Simulation summary

formula, system, functional, remark, result
polar orthorhombic (Pca21) HfO2 with Ba on 6.25% of the cation sites and W on 6.25% of the cation sites, "stress-free, one quasi-random Hf28Ba2W2O64 cell", HSE06, not checked against measurements, calculated VBM–CBM gap (counting any defect levels) 4.04 eV
antipolar o-ZrO2 (Pbca) with Ce substituted at 6.25% of the cation sites, "lattice-matched to the polar phase's (111) plane under +1% biaxial strain, own minimum-energy orientation, cation disorder from a single Zr30Ce2O64 SQS", HSE06 on r2SCAN+rVV10 geometries, not checked against measurements, calculated VBM–CBM gap (counting any defect levels) 3.99 eV
"vacancy-compensated La-doped HfO2 in the antipolar Pbca structure, 6.25% La on cation sites, 1.56% V_O on O sites", "lattice-matched to the polar phase's (001) plane under +2% biaxial strain, own minimum-energy orientation, cation disorder from a single Hf30La2O63 SQS", PBEsol, not checked against measurements, calculated VBM–CBM gap (counting any defect levels) 3.73 eV
"vacancy-compensated Pr-doped ZrO2 in the antipolar Pbca structure, 12.5% Pr on cation sites, 3.12% V_O on O sites", "unstressed, disorder represented by a single Zr28Pr4O62 quasirandom cell", HSE06 on r2SCAN+rVV10 geometries, not checked against measurements; 4f levels left out, calculated VBM–CBM gap (counting any defect levels) 5.19 eV
6-layer WSe2 in AbA BcB CaC BcB AbA BcB stacking, "stacking sequence read from the bottom up, capital letters denote anions", LDA, not checked against measurements, calculated VBM–CBM gap 0.94 eV
perovskite BaTiO3 with 2 Na for Ba and 1 O vacancy in 8 formula units, "lowest arrangement found, stress-free, space group Pm", LDA, not checked against measurements, calculated VBM–CBM gap 1.99 eV
antiparallel bilayer of H-WTe2 on HfS2 in AbC AcA stacking, "bottom-up stacking notation, uppercase anions, strained into a commensurate 1×1 cell", HSE06 on r2SCAN+rVV10 geometries, "not checked against measurements; rough, as the gap is nearly or fully closed", calculated VBM–CBM gap 0.09 eV
anatase TiO2 co-doped with 1 Dy and 1 Ta on Ti sites per 16 formula units, "space group P1, fully optimized lattice, most stable atomic arrangement found", DD-PBE0 on r2SCAN+rVV10 geometries, not checked against measurements; 4f levels left out, calculated VBM–CBM gap 3.59 eV
polar orthorhombic Pca21 phase of ZrO2 codoped with nitrogen on 1.56% and fluorine on 1.56% of the anion sites, "lowest unconstrained ferroelectric switching pathway identified for 32 f.u., Zr32O62NF supercell, zero external stress", HSE06 on r2SCAN+rVV10 geometries, -, calculated VBM–CBM gap (at the transition state) 5.44 eV
bilayer WSi2N4 in the parallel AbBcBbA BcCaCcB configuration, "under 1 GPa of vertical compressive stress, atomic planes lettered upward, capitals mark anions", optB86b-vdW, not checked against measurements, calculated VBM–CBM gap 1.88 eV
Ruddlesden-Popper phase Ca4Ti3O10, "(001) film at +2% biaxial strain, space group Pc", HSE06 on r2SCAN+rVV10 geometries, not checked against measurements; the Ruddlesden-Popper cell can't hold tilts that may lower it, calculated VBM–CBM gap 4.10 eV
zb-GaN with 4.17% As on the anion sublattice, Ga48N46As2 cell at its equilibrium lattice parameters, PBEsol, the same calculation in HSE06 missed its lab check, calculated VBM–CBM gap (counting any defect levels) 1.24 eV
Ga-doped zinc-blende Zn0.67Mg0.33O (4.17% of cation sites) with 2.08% compensating cation vacancies, "unstressed, disorder represented by a single Zn29Mg16Ga2O48 quasirandom cell", r2SCAN+rVV10, the same calculation in HSE06 missed its lab check, calculated VBM–CBM gap (counting any defect levels) 1.59 eV
"wurtzite Zn0.67Mg0.33O doped with Ge (4.17% of cation sites), charge-compensated by cation vacancies (4.17% of cation sites)", "unstressed, disorder represented by a single Zn28Mg16Ge2O48 quasirandom cell", HSE06, this method missed its lab check, calculated VBM–CBM gap (counting any defect levels) 2.80 eV
wurtzite Zn0.67Mg0.33O with Zr on 4.17% of the cation sites and compensating vacancies on 4.17% of the cation sites, "stress-free, one quasi-random Zn28Mg16Zr2O48 cell, uniform polarization reversal through the layered hexagonal structure", HSE06 on r2SCAN+rVV10 geometries, -, calculated VBM–CBM gap (at the transition state) 3.48 eV
wurtzite AlN with 8.33% Ca and 8.33% Ti on the cation sublattice, "(0001) film, -1% biaxial strain, Al40Ca4Ti4N48 SQS cell, homogeneous polarization switching via the h-BN-like structure", HSE06 on r2SCAN+rVV10 geometries, -, calculated VBM–CBM gap (at the transition state) 2.19 eV
polar o-HfO2 with 3.12% of the cations replaced by Be and 1.56% of the O sites left vacant as compensation, "film orientation (111), biaxial strain +2%, one Hf31BeO63 SQS, switching path: uniform, polar ↔ spacer layer swap", HSE06 on r2SCAN+rVV10 geometries, another path to the same state is lower, calculated VBM–CBM gap (at the transition state) 5.56 eV
antipolar orthorhombic (Pbca) ZrO2 with La on 6.25% of the cation sites and compensating vacancies on 1.56% of the O sites, "clamped to the polar phase's (111) plane at +3% biaxial strain, in its own lowest orientation, one quasi-random Zr30La2O63 cell", LDA, not checked against measurements, calculated VBM–CBM gap (counting any defect levels) 3.60 eV
"Zn/Si co-substituted GaN in the layered hexagonal phase, kept flat, with cation-site fractions of 8.33% and 8.33%, respectively", "epitaxially strained to the (0001) plane of the wurtzite phase at -2% biaxial strain, single Ga40Zn4Si4N48 SQS", r2SCAN, the same calculation in HSE06 missed its lab check, calculated VBM–CBM gap (counting any defect levels) 2.01 eV
bilayer of WSiGeN4 (N-Ge-N-W-N-Si-N from the bottom) on WSi2N4 in AbBcBbA BcCaCcB stacking, "bottom-up stacking notation, uppercase anions, strained into a commensurate 1×1 cell", r2SCAN+rVV10, not checked against measurements, calculated VBM–CBM gap 1.34 eV
antipolar orthorhombic (Pbca) ZrO2 with Sn on 6.25% of the cation sites, "clamped to the polar phase's (111) plane at -2% biaxial strain, in its own lowest orientation, one quasi-random Zr30Sn2O64 cell", HSE06 on r2SCAN+rVV10 geometries, not checked against measurements, calculated VBM–CBM gap (counting any defect levels) 5.39 eV
bilayer of MoSiGeN4 (N-Si-N-Mo-N-Ge-N from the bottom) on MoSi2N4 in AbBcBbA CaAbAaC stacking, "bottom-up stacking notation, uppercase anions, strained into a commensurate 1×1 cell", HSE06 on r2SCAN+rVV10 geometries, not checked against measurements, calculated VBM–CBM gap 1.97 eV
monoclinic (P21/c) ZrO2 with Mg on 3.12% of the cation sites and W on 3.12% of the cation sites, "stress-free, one quasi-random Zr30MgWO64 cell", HSE06 on r2SCAN+rVV10 geometries, not checked against measurements, calculated VBM–CBM gap (counting any defect levels) 3.81 eV
an α-In2Se3-type monolayer of Al2SSe2 (Se-Al-S-Al-Se from the bottom), "relaxed from a polar start, fourfold metal below and sixfold above", HSE06 on r2SCAN+rVV10 geometries, not checked against measurements, calculated VBM–CBM gap 2.43 eV
perovskite SrHfO3 with 1 La for Sr and 1 K for Sr in 8 formula units, "lowest arrangement found, stress-free, space group Pm", HSE06 on r2SCAN+rVV10 geometries, not checked against measurements, calculated VBM–CBM gap 5.86 eV
"tin-doped Hf0.5Zr0.5O2, monoclinic P21/c polymorph, 6.25% cation-site doping", "lattice-matched to the polar phase's (111) plane under -2% biaxial strain, own minimum-energy orientation, cation disorder from a single Hf15Zr15Sn2O64 SQS", HSE06 on r2SCAN+rVV10 geometries, not checked against measurements; the monoclinic phase is strongly distorted, calculated VBM–CBM gap (counting any defect levels) 5.76 eV
"Ga/Y co-substituted AlN in the layered hexagonal phase, kept flat, with cation-site fractions of 8.33% and 8.33%, respectively", "unstressed, disorder represented by a single Al40Ga4Y4N48 quasirandom cell", HSE06 on r2SCAN+rVV10 geometries, this method missed its lab check, calculated VBM–CBM gap (counting any defect levels) 3.92 eV
rutile TiO2 with 3 B for Ti and 1 interstitial B in 16 formula units, "lowest arrangement found, stress-free, space group P1", HSE06 on r2SCAN+rVV10 geometries, not checked against measurements; the rutile cell can't hold a distortion that may lower it, calculated VBM–CBM gap 3.58 eV
"yttrium-doped HfO2, monoclinic P21/c polymorph, 12.5% cation-site substitution, 3.12% of O sites vacant as compensation", "lattice-matched to the polar phase's (001) plane under +2% biaxial strain, own minimum-energy orientation, cation disorder from a single Hf28Y4O62 SQS", PBEsol, not checked against measurements, calculated VBM–CBM gap (counting any defect levels) 3.68 eV
Pca2₁ Hf0.5Zr0.5O2 with Si on 3.12% and Ce on 3.12% of the cation sites, "unstressed, disorder represented by a single Hf15Zr15SiCeO64 quasirandom cell", PBEsol, not checked against measurements, calculated VBM–CBM gap (counting any defect levels) 2.05 eV
(001)-oriented BaTiO3/BaZrO3 perovskite superlattice, "1/1 SL, fully relaxed, orthorhombic Amm2", DD-PBE0 on r2SCAN+rVV10 geometries, not checked against measurements, calculated VBM–CBM gap 4.54 eV
wurtzite AlN with Mg on 16.7% of the cation sites and Ti on 16.7% of the cation sites, "(0001) film at -1% biaxial strain, one quasi-random Al32Mg8Ti8N48 cell, uniform polarization reversal through the layered hexagonal structure", HSE06 on r2SCAN+rVV10 geometries, -, calculated VBM–CBM gap (at the transition state) 1.47 eV